Relaxed structures from a DFT study of Zr on Si's site at the perfect 60° dislocation in Si (Fd-3m)

They can include metastable forms and reference structures, such as a clean host or a free molecule. Learned potentials proposed many of the starting structures, and made any amorphous part.

The defect in the dipole's cell (Si575Zr), relaxed in r2SCAN:
576
Lattice="18.2425 -18.9558 -1.0481 21.6862 18.9558 0.6063 0 0 15.3992" pbc="T T T"
Si 23.843 -0.396 -0.21
Si 25.992 0.443 -0.244
Si 17.623 -2.756 -0.064
Si 19.847 -16.193 0.031
Si 22.127 -15.398 0.036
Si 22.256 -5.921 0.047
Si 15.474 -3.591 0.008
Si 22.097 -3.556 -0.039
Si 24.302 -2.737 -0.024
Si 15.503 -15.414 0.086
Si 15.65 -13.065 0.149
Si 22.285 -13.029 0.08
Si 24.556 -12.267 0.115
Si 17.854 -12.239 0.099
Si 17.894 -9.881 0.114
Si 24.597 -9.872 0.109
Si 20.104 -9.08 0.086
Si 20.047 -6.717 0.052
Si 26.841 -6.645 0.114
Si 15.639 -5.942 0.091
Si 29.092 -3.299 0.118
Si 11.293 -3.177 0.147
Si 13.54 -9.139 0.185
Si 26.851 -9.071 0.164
Si 13.498 -6.823 0.152
Si 29.093 -5.752 0.174
Si 31.534 -2.601 0.327
Si 10.888 -0.928 0.334
Si 32.252 -0.287 0.331
Si 11.34 -9.865 0.354
Si 9.125 -6.142 0.486
Si 34.528 0.417 0.544
Si 6.913 -6.792 0.607
Si 9.138 -3.857 0.592
Si 38.85 -0.421 0.566
Si 34.974 2.753 0.739
Si 4.988 -2.754 0.765
Si 30.835 3.809 0.867
Si 33.027 6.789 0.897
Si 5.432 -0.417 0.98
Si 7.706 0.309 1.044
Si 1.183 0.418 1.005
Si 30.826 6.1 0.991
Si 29.1 0.88 1.069
Si 8.403 2.618 1.137
Si 28.603 9.856 1.14
Si 28.675 3.128 1.286
Si 10.844 3.29 1.342
Si 10.844 5.744 1.295
Si 26.447 6.811 1.308
Si 13.087 9.063 1.309
Si 26.401 9.131 1.296
Si 24.462 3.583 1.45
Si 17.679 5.917 1.426
Si 24.301 5.937 1.381
Si 13.096 6.637 1.355
Si 19.89 6.717 1.423
Si 19.836 9.081 1.398
Si 15.342 9.87 1.367
Si 22.049 9.882 1.374
Si 22.093 12.242 1.399
Si 15.384 12.268 1.362
Si 17.656 13.039 1.412
Si 24.3 13.069 1.35
Si 24.451 15.421 1.425
Si 15.624 2.729 1.489
Si 22.311 2.753 1.524
Si 17.832 3.551 1.505
Si 17.812 15.413 1.461
Si 20.111 16.2 1.485
Si 13.972 -0.454 1.672
Si 20.537 -0.409 1.708
Si 27.214 -0.289 1.703
Si 16.11 0.392 1.655
Si 22.714 0.408 1.7
Si 18.75 -3.564 1.878
Si 25.539 -3.496 1.928
Si 14.372 -2.804 1.927
Si 20.932 -2.757 1.861
Si 16.533 -16.229 1.989
Si 18.769 -15.393 1.961
Si 18.937 -13.033 2.013
Si 21.175 -12.234 2.004
Si 21.222 -9.867 2.01
Si 16.797 -9.092 2.043
Si 23.459 -9.078 2.023
Si 16.735 -6.739 2.016
Si 23.418 -6.698 1.982
Si 18.919 -5.924 1.968
Si 25.651 -5.881 2.015
Si 27.78 -2.607 1.975
Si 14.582 -12.254 2.079
Si 14.613 -9.918 2.104
Si 27.975 -9.919 2.107
Si 30.226 -6.615 2.124
Si 12.432 -6.184 2.129
Si 12.36 -3.903 2.052
Si 32.514 -5.869 2.234
Si 31.21 0.705 2.203
Si 10.236 -9.157 2.316
Si 32.63 -3.48 2.261
Si 10.226 -6.858 2.374
Si 34.976 -2.747 2.355
Si 35.504 -0.42 2.468
Si 37.777 0.391 2.481
Si 5.867 -5.978 2.562
Si 8.119 -2.952 2.553
Si 5.934 -3.648 2.66
Si 33.966 3.62 2.677
Si 10.842 -0.895 2.78
Si 31.766 2.925 2.759
Si 34.063 5.95 2.784
Si 2.203 -0.4 2.93
Si 8.563 -0.67 2.965
Si 4.488 0.403 2.956
Si 4.964 2.741 3.008
Si 29.73 6.81 2.966
Si 29.703 9.115 3.036
Si 7.307 3.465 3.067
Si 7.425 5.857 3.097
Si 27.557 6.046 3.212
Si 9.713 6.601 3.196
Si 11.963 9.906 3.214
Si 25.312 9.935 3.217
Si 12.152 2.626 3.321
Si 27.651 3.722 3.299
Si 14.289 5.88 3.301
Si 16.523 6.698 3.338
Si 23.196 6.73 3.308
Si 16.481 9.079 3.303
Si 23.138 9.086 3.292
Si 18.719 9.871 3.322
Si 18.766 12.242 3.336
Si 25.342 12.261 3.26
Si 21.009 13.035 3.337
Si 25.562 2.797 3.388
Si 14.399 3.497 3.379
Si 21.178 3.565 3.432
Si 21.009 5.925 3.354
Si 21.179 15.396 3.402
Si 23.427 16.221 3.382
Si 12.689 0.308 3.502
Si 18.995 2.753 3.45
Si 17.218 -0.42 3.62
Si 23.914 -0.391 3.645
Si 19.38 0.405 3.604
Si 26.08 0.482 3.616
Si 22.102 -3.553 3.805
Si 17.629 -2.763 3.792
Si 24.315 -2.738 3.819
Si 19.825 -16.195 3.876
Si 15.47 -15.425 3.917
Si 22.109 -15.395 3.882
Si 22.276 -13.028 3.927
Si 17.844 -12.247 3.945
Si 20.101 -9.083 3.932
Si 20.047 -6.718 3.897
Si 15.637 -5.953 3.945
Si 22.259 -5.921 3.892
Si 15.483 -3.598 3.852
Si 11.216 -2.996 3.862
Si 15.635 -13.071 3.984
Si 24.549 -12.266 3.961
Si 17.889 -9.887 3.961
Si 24.593 -9.873 3.956
Si 26.848 -9.074 4.012
Si 26.834 -6.65 3.962
Si 29.085 -5.762 4.019
Si 29.071 -3.313 3.958
Si 13.544 -9.178 4.061
Si 13.51 -6.868 4.055
Si 11.341 -9.903 4.204
Si 31.494 -2.641 4.172
Si 32.064 -0.31 4.17
Si 9.134 -6.096 4.326
Si 9.132 -3.797 4.417
Si 38.788 -0.422 4.402
Si 34.399 0.416 4.351
Si 6.928 -6.78 4.455
Si 5.008 -2.754 4.632
Si 34.928 2.74 4.57
Si 33.023 6.745 4.745
Si 1.125 0.421 4.84
Si 30.819 3.779 4.773
Si 5.537 -0.428 4.876
Si 30.813 6.075 4.863
Si 7.881 0.288 4.985
Si 8.439 2.624 4.999
Si 28.614 9.86 4.997
Si 10.851 5.749 5.148
Si 26.432 6.86 5.105
Si 26.397 9.168 5.117
Si 10.861 3.299 5.2
Si 24.303 5.945 5.227
Si 13.101 6.639 5.206
Si 13.089 9.064 5.159
Si 15.343 9.866 5.22
Si 22.048 9.883 5.227
Si 15.385 12.26 5.217
Si 24.305 13.062 5.215
Si 15.614 2.728 5.337
Si 28.706 3.025 5.259
Si 24.457 3.59 5.307
Si 17.676 5.914 5.277
Si 19.888 6.716 5.278
Si 19.833 9.085 5.252
Si 22.091 12.245 5.255
Si 17.658 13.026 5.268
Si 17.82 15.392 5.322
Si 24.461 15.417 5.295
Si 20.103 16.193 5.338
Si 22.306 2.76 5.368
Si 17.83 3.545 5.356
Si 13.843 -0.5 5.496
Si 20.539 -0.412 5.537
Si 16.01 0.38 5.492
Si 22.699 0.413 5.514
Si 27.195 -0.336 5.606
Si 18.754 -3.57 5.729
Si 20.935 -2.759 5.708
Si 16.502 -16.227 5.831
Si 18.75 -15.399 5.808
Si 23.409 -6.706 5.832
Si 18.925 -5.928 5.817
Si 12.288 -3.737 5.814
Si 25.524 -3.511 5.78
Si 14.374 -2.809 5.765
Si 27.769 -2.644 5.829
Si 18.926 -13.039 5.861
Si 14.594 -12.276 5.933
Si 21.167 -12.24 5.854
Si 21.215 -9.872 5.859
Si 16.799 -9.094 5.893
Si 23.454 -9.086 5.872
Si 16.742 -6.739 5.865
Si 12.384 -6.063 5.944
Si 25.643 -5.893 5.866
Si 14.628 -9.949 5.963
Si 27.973 -9.917 5.956
Si 30.22 -6.615 5.974
Si 32.507 -5.872 6.084
Si 32.616 -3.483 6.113
Si 10.241 -9.147 6.152
Si 10.218 -6.844 6.211
Si 34.956 -2.749 6.197
Si 31.338 0.65 6.182
Si 29.042 0.901 6.236
Si 35.417 -0.413 6.295
Si 37.718 0.394 6.322
Si 5.884 -5.97 6.412
Si 8.182 -2.951 6.426
Si 5.981 -3.637 6.519
Si 33.995 3.615 6.542
Si 31.809 2.912 6.649
Si 34.074 5.944 6.641
Si 2.155 -0.391 6.752
Si 4.432 0.415 6.76
Si 4.957 2.745 6.844
Si 29.736 6.791 6.844
Si 8.77 -0.728 6.922
Si 7.304 3.479 6.904
Si 7.422 5.866 6.939
Si 29.717 9.104 6.895
Si 27.503 6.192 7.037
Si 9.711 6.605 7.044
Si 27.572 3.917 7.089
Si 23.144 9.085 7.142
Si 11.961 9.906 7.064
Si 25.331 9.904 7.083
Si 25.362 12.242 7.117
Si 12.155 2.594 7.18
Si 25.567 2.794 7.233
Si 14.396 3.486 7.232
Si 14.286 5.872 7.153
Si 21.019 5.921 7.205
Si 16.519 6.692 7.19
Si 23.205 6.732 7.16
Si 16.478 9.074 7.155
Si 18.714 9.872 7.179
Si 18.758 12.245 7.198
Si 21 13.037 7.191
Si 23.402 16.227 7.229
Si 19 2.752 7.301
Si 21.185 3.559 7.286
Si 21.157 15.4 7.261
Si 17.22 -0.416 7.439
Si 12.752 0.28 7.425
Si 19.397 0.403 7.441
Si 25.914 0.43 7.443
Si 23.783 -0.406 7.482
Si 17.623 -2.758 7.635
Si 19.83 -16.195 7.719
Si 22.115 -15.401 7.728
Si 20.042 -6.722 7.749
Si 22.252 -5.927 7.743
Si 15.474 -3.594 7.707
Si 22.092 -3.562 7.654
Si 24.296 -2.74 7.666
Si 15.478 -15.428 7.784
Si 15.636 -13.077 7.846
Si 22.279 -13.032 7.774
Si 24.551 -12.271 7.812
Si 17.844 -12.247 7.797
Si 17.888 -9.888 7.811
Si 24.592 -9.877 7.806
Si 20.099 -9.085 7.783
Si 13.497 -6.832 7.849
Si 26.831 -6.654 7.814
Si 15.638 -5.947 7.789
Si 29.062 -3.316 7.818
Si 11.296 -3.179 7.847
Si 13.539 -9.15 7.881
Si 26.847 -9.078 7.862
Si 29.082 -5.767 7.874
Si 11.339 -9.882 8.047
Si 31.492 -2.659 8.039
Si 10.893 -0.93 8.034
Si 32.116 -0.335 8.147
Si 9.126 -6.143 8.186
Si 6.915 -6.796 8.307
Si 9.141 -3.857 8.291
Si 38.756 -0.405 8.254
Si 34.429 0.407 8.27
Si 34.939 2.737 8.445
Si 4.987 -2.752 8.461
Si 28.854 0.976 8.612
Si 33.03 6.768 8.587
Si 5.435 -0.416 8.675
Si 7.709 0.309 8.742
Si 1.126 0.422 8.697
Si 30.858 3.712 8.688
Si 30.846 6.033 8.734
Si 8.404 2.618 8.835
Si 28.605 9.852 8.844
Si 28.633 3.216 9.003
Si 10.845 3.289 9.04
Si 10.843 5.742 8.993
Si 26.448 6.81 9.03
Si 13.084 9.059 9.008
Si 26.403 9.129 9.005
Si 17.679 5.916 9.125
Si 24.303 5.936 9.085
Si 13.095 6.634 9.054
Si 19.891 6.715 9.124
Si 19.836 9.08 9.098
Si 15.338 9.865 9.07
Si 22.049 9.88 9.074
Si 22.093 12.24 9.098
Si 15.377 12.262 9.071
Si 17.644 13.044 9.129
Si 24.301 13.065 9.051
Si 24.452 15.417 9.124
Si 15.625 2.728 9.189
Si 22.315 2.752 9.227
Si 17.834 3.55 9.205
Si 24.468 3.583 9.158
Si 17.78 15.424 9.191
Si 20.081 16.206 9.203
Si 13.976 -0.455 9.373
Si 20.536 -0.409 9.416
Si 27.119 -0.31 9.393
Si 16.114 0.391 9.357
Si 22.713 0.409 9.417
Si 18.751 -3.564 9.576
Si 25.519 -3.503 9.624
Si 14.374 -2.806 9.627
Si 20.935 -2.757 9.56
Si 16.536 -16.208 9.689
Si 18.774 -15.389 9.654
Si 18.939 -13.026 9.709
Si 21.176 -12.234 9.7
Si 21.221 -9.866 9.707
Si 16.795 -9.093 9.742
Si 23.456 -9.082 9.721
Si 16.735 -6.74 9.714
Si 23.41 -6.702 9.679
Si 18.919 -5.924 9.667
Si 25.641 -5.89 9.714
Si 27.752 -2.62 9.672
Si 14.579 -12.262 9.781
Si 14.61 -9.923 9.802
Si 27.97 -9.926 9.807
Si 30.212 -6.625 9.83
Si 12.433 -6.188 9.827
Si 12.362 -3.906 9.75
Si 30.736 0.605 9.878
Si 10.238 -9.163 10.01
Si 32.509 -5.887 9.95
Si 32.536 -3.496 10.023
Si 10.228 -6.863 10.071
Si 34.926 -2.721 10.1
Si 35.439 -0.373 10.227
Si 37.74 0.411 10.212
Si 5.866 -5.971 10.255
Si 8.121 -2.951 10.251
Si 5.936 -3.643 10.353
Si 33.958 3.601 10.392
Si 10.845 -0.897 10.478
Si 34.053 5.939 10.483
Si 2.19 -0.396 10.607
Si 4.48 0.403 10.642
Si 31.807 2.711 10.585
Si 8.567 -0.67 10.662
Si 4.958 2.74 10.7
Si 29.737 6.802 10.676
Si 29.707 9.109 10.737
Si 7.303 3.463 10.762
Si 7.422 5.854 10.794
Si 27.566 6.031 10.932
Si 9.71 6.596 10.894
Si 11.959 9.898 10.913
Si 25.313 9.932 10.924
Si 12.152 2.626 11.02
Si 14.288 5.879 11
Si 16.522 6.696 11.038
Si 23.196 6.728 11.01
Si 16.48 9.077 11.004
Si 23.139 9.083 10.991
Si 18.718 9.869 11.023
Si 18.766 12.24 11.038
Si 25.344 12.258 10.961
Si 21.009 13.035 11.034
Si 25.568 2.797 11.1
Si 14.398 3.496 11.078
Si 21.179 3.562 11.134
Si 27.666 3.703 11.064
Si 21.01 5.921 11.055
Si 21.179 15.396 11.098
Si 23.427 16.222 11.077
Zr 32.581 -0.451 11.229
Si 12.69 0.307 11.201
Si 18.996 2.752 11.151
Si 17.221 -0.42 11.325
Si 19.384 0.404 11.313
Si 23.933 -0.385 11.363
Si 26.103 0.49 11.355
Si 22.105 -3.546 11.507
Si 17.632 -2.763 11.492
Si 24.318 -2.734 11.526
Si 19.831 -16.192 11.571
Si 22.111 -15.396 11.577
Si 15.595 -15.31 11.632
Si 22.274 -13.031 11.625
Si 17.888 -12.199 11.646
Si 20.118 -9.062 11.632
Si 20.055 -6.703 11.597
Si 15.639 -5.952 11.645
Si 22.265 -5.911 11.593
Si 15.486 -3.598 11.552
Si 11.218 -2.997 11.56
Si 15.689 -12.987 11.691
Si 24.544 -12.274 11.66
Si 17.91 -9.852 11.661
Si 24.583 -9.886 11.655
Si 26.833 -9.097 11.712
Si 26.806 -6.685 11.663
Si 29.039 -5.811 11.722
Si 28.976 -3.397 11.665
Si 13.545 -9.179 11.761
Si 13.511 -6.868 11.754
Si 11.34 -9.902 11.902
Si 31.279 -2.67 11.898
Si 9.135 -6.097 12.023
Si 6.925 -6.767 12.147
Si 9.133 -3.798 12.115
Si 38.811 -0.427 12.093
Si 5.012 -2.752 12.326
Si 34.624 0.714 12.265
Si 35.079 2.962 12.304
Si 33.023 6.746 12.446
Si 1.138 0.425 12.524
Si 30.844 3.749 12.495
Si 5.536 -0.426 12.565
Si 30.822 6.052 12.56
Si 7.879 0.288 12.679
Si 8.436 2.624 12.696
Si 28.608 9.877 12.684
Si 10.849 5.748 12.848
Si 26.438 6.847 12.819
Si 26.4 9.159 12.823
Si 10.859 3.298 12.899
Si 24.304 5.942 12.928
Si 13.099 6.638 12.906
Si 13.086 9.062 12.861
Si 19.835 9.079 12.949
Si 15.341 9.862 12.921
Si 22.049 9.881 12.924
Si 22.094 12.243 12.95
Si 15.388 12.256 12.927
Si 24.306 13.065 12.911
Si 15.613 2.728 13.036
Si 28.76 2.93 12.999
Si 24.456 3.587 13.013
Si 17.675 5.913 12.977
Si 19.888 6.713 12.976
Si 17.658 13.028 12.966
Si 17.82 15.398 13.029
Si 24.467 15.42 12.987
Si 20.109 16.191 13.033
Si 22.307 2.757 13.071
Si 17.828 3.545 13.055
Si 13.841 -0.5 13.196
Si 20.554 -0.409 13.245
Si 16.008 0.38 13.192
Si 22.719 0.413 13.231
Si 27.308 -0.304 13.336
Si 18.758 -3.565 13.431
Si 20.94 -2.756 13.412
Si 16.55 -16.211 13.543
Si 18.784 -15.39 13.517
Si 23.411 -6.703 13.535
Si 18.931 -5.922 13.519
Si 12.288 -3.736 13.514
Si 25.521 -3.509 13.489
Si 14.375 -2.808 13.464
Si 27.756 -2.642 13.548
Si 18.942 -13.028 13.565
Si 14.606 -12.253 13.642
Si 21.179 -12.235 13.556
Si 21.221 -9.866 13.561
Si 16.807 -9.082 13.595
Si 23.457 -9.083 13.574
Si 16.747 -6.73 13.567
Si 12.384 -6.061 13.643
Si 25.642 -5.893 13.569
Si 31.57 0.553 13.633
Si 14.634 -9.931 13.668
Si 27.973 -9.918 13.657
Si 30.221 -6.612 13.673
Si 32.512 -5.851 13.78
Si 32.592 -3.449 13.779
Si 10.241 -9.145 13.85
Si 10.219 -6.842 13.91
Si 34.965 -2.712 13.884
Si 35.591 -0.396 14.039
Si 37.842 0.397 14.047
Si 29.254 0.807 14.012
Si 5.883 -5.965 14.11
Si 8.181 -2.951 14.124
Si 5.979 -3.634 14.218
Si 31.862 2.84 14.324
Si 34.01 3.669 14.266
Si 2.169 -0.391 14.44
Si 34.079 5.985 14.355
Si 4.441 0.414 14.454
Si 4.958 2.746 14.544
Si 29.724 6.829 14.509
Si 8.765 -0.727 14.621
Si 7.304 3.479 14.604
Si 7.422 5.865 14.64
Si 29.707 9.132 14.576
Si 27.52 6.146 14.737
Si 9.711 6.605 14.745
Si 27.6 3.858 14.792
Si 23.143 9.087 14.841
Si 11.962 9.909 14.765
Si 25.329 9.91 14.778
Si 25.361 12.247 14.815
Si 12.153 2.595 14.879
Si 25.573 2.79 14.933
Si 14.394 3.486 14.932
Si 14.284 5.872 14.853
Si 21.017 5.921 14.904
Si 16.518 6.691 14.889
Si 23.203 6.733 14.858
Si 16.479 9.072 14.854
Si 18.716 9.867 14.872
Si 18.765 12.237 14.888
Si 21.006 13.032 14.885
Si 21.175 15.393 14.948
Si 23.414 16.228 14.921
Si 18.997 2.752 15
Si 21.181 3.56 14.985
Si 17.218 -0.415 15.138
Si 12.748 0.28 15.124
Si 19.394 0.404 15.139
